{"compound": "Bi2ZnO5", "space_group": "Pbca", "method": "HSE06", "calculated band gap [eV]": 1.4}
{"compound": "Pt4Ag4Ga", "space_group": "R-3m", "method": "revTPSS", "calculated band gap [eV]": 0.0}